r2SCAN+U gives a random alloy of Bi2Fe0.5Al3.5O9 (space group Pbam) a mean magnitude of ms(Fe) inside atomic spheres of 3.84 Bohr magnetons. r2SCAN with HSE06 band edges predicts that an O substitutional on As (O_{As}) in tetragonal B2AsP (space group P-4m2) has a no-phonon line energy for hole trapping by the defect in charge state -1 of 1.36 eV, a Franck–Condon shift for hole capture at charge -1 of 0.26 eV, an average vibrational quantum for hole capture by a center of charge -1 of 51 meV, a lower bound on the Huang–Rhys factor S for hole capture in charge state -1 of 5.2, a classical NMP hole-capture barrier (initial charge state -1) of 1.14 eV and a PL peak position for radiative hole capture by the -1 charge state of 1.10 eV.